Calculated properties

crystal  case  theory  remark  result
Si(110) slab with the remaining surface sites capped by H atoms  reaction Si3H8(g) → Si3H7* + H* (dissociative adsorption) at two bonded surface atoms (bare Si and bare Si), calculated in a cell of 1.25 square nanometers  transition-state theory on RPBE//r2SCAN+rVV10  r2SCAN+rVV10 missed its lab check on barriers  decadic logarithm of the rate of passage over the barrier (s⁻¹ per empty site) starting from gas at 1 Torr and 400 °C -5.0; decadic logarithm of the rate of passage over the barrier (s⁻¹ per empty site) starting from gas at 1 Torr and 600 °C -3.8; decadic logarithm of the rate of passage over the barrier (s⁻¹ per empty site) starting from gas at 1 Torr and 800 °C -3.0; decadic logarithm of the rate of passage over the barrier (s⁻¹ per empty site) starting from gas at 1 Torr and 1000 °C -2.4
the reaction SiH2I* → SiHI* + H* on Si-terminated IrSi(011) (axes b < a < c)  -  rev-vdW-DF2  not checked against measurements  ΔE$_{rxn}$ (species adsorbed separately) -0.26 eV
a free-standing (001) film of 6 cation layers cut from polar orthorhombic (Pca21) Hf0.5Zr0.5O2  polar axis c, Hf and Zr in alternate planes, with 1 × (F⁻ added on the positive face and H⁺ added on the negative face) per 26 Å² cell  LDA on r2SCAN+rVV10 geometries  not checked against measurements; sensitive to the arrangement of H  vacuum level offset ΔE$_{vac}$ (positive polar face minus negative polar face) 0.03 eV
gaseous V(OMe)  name: methoxovanadium  ωB97M-V without VV10//ωB97X-D3(BJ)  -  dipole moment 1.44 D
the gas-phase dissociative electron attachment e⁻ + InBr3(PMe3) → InBr2(PMe3) + Br⁻  -  PBE0-D3(BJ)//ωB97X-D3(BJ)  not checked against measurements  E$_{th}$ (thermochemical, 0 K) 0.23 eV
amorphous Al$_2$O$_3$ bearing 7.2 fluorine atoms per square nanometer  O atom (bonded to C, and to Al of the surface) of intact adsorbed CoCp(CO)2, adsorption density 0.90 nm⁻²  HSE06 ΔSCF on r2SCAN+rVV10 geometries  its lab check passed, but had no case like this; one small patch, and a learned potential made the glass; the surface is metastable, as it has a lower form; a bond of the surface opens  oxygen 1s ionisation energy referred to the adsorbate-free surface's vacuum level after calibration against a single measured line 540.12 eV; E$_B$(O 1s) − E$_B$(substrate O 1s) 2.40 eV
alpha-quartz SiO$_2$  Hf at the Si position paired with an O monovacancy, overall spin moment 0 μB when the defect charge is +2, 1 μB when it is +1, metastable arrangement when it is +1  DFT (r2SCAN)  it has rearranged away from the named sites; one charge is never the lowest (negative U); an unsure charge correction; such energies were too low in their lab check  vertical absorption energy for exciting an electron from the defect at charge +1 to the conduction band 4.28 eV; vertical emission energy for radiative capture of a hole by the defect in charge state +1 2.32 eV
wurtzite GaN alloyed with Li and Nb at 16.7% and 16.7% of the cation sites, respectively  cell and ions relaxed to zero stress, single Ga$_{32}$Li$_8$Nb$_8$N$_{48}$ SQS cell  r2SCAN+rVV10  -  effective CN of Ga 3.8; d$_{mean}$(Ga), bond length 1.939 Å; effective CN of Li 3.7; d$_{mean}$(Li), bond length 2.034 Å; effective CN of Nb 3.8; d$_{mean}$(Nb), bond length 1.949 Å
amorphous form of In$_2$O$_3$  In atom (bonded to 6 O; 3.91 Å from the defect) at interstitial H (charge +1; as a hydroxyl; nearest metals In at 2.6 Å, In at 2.8 Å, In at 2.9 Å, In at 3.2 Å and In at 3.3 Å)  DFT (r2SCAN)  not checked against measurements; a learned potential made the glass; without the cell's charged background, about 0.2 eV higher per unit of positive charge; with the core hole its sign may differ  initial-state ΔBE(In 1s) vs. the In mean in the defect-free film -0.43 eV; ΔE$_B$(In 1s, initial state) with respect to the same site in the defect-free cell 0.02 eV
a-InGaZnO$_4$ (low density, 4.75 g/cc)  O atom (of a hydroxyl; neighbours Zn at 2.00 Å (which has 3 O), In at 2.20 Å (5 O), In at 2.36 Å (6 O); H at 0.966 Å; 0.97 Å from the defect) at interstitial H (charge -1; as a hydroxyl; nearest metals Zn at 2.4 Å, In at 2.7 Å, In at 2.8 Å, Zn at 2.9 Å and In at 2.9 Å)  LAK on r2SCAN geometries  such values missed their lab check; a learned potential made the glass; metals trap two of the electrons, and in HSE06 such forms are almost never as stable as charge +1; includes a lasting rearrangement of the glass  nuclear quadrupole coupling constant C_Q of ¹⁷O -6.71 MHz; quadrupolar asymmetry 0.25
gas-phase reaction Hf(OEt)4 → Hf(OEt)3 + OEt  -  r2SCAN-D4//PBE0-D3(BJ)  not checked against measurements  bond dissociation enthalpy, ΔH_298 459.4 kJ mol⁻¹
reaction NiCp(NO)* → Ni(NO)* + (Cp)* on Ni/Si-terminated NiSi(111)  -  RPBE//rev-vdW-DF2  this method puts whole depositions too far uphill  ΔE$_{rxn}$ (species adsorbed separately) -0.55 eV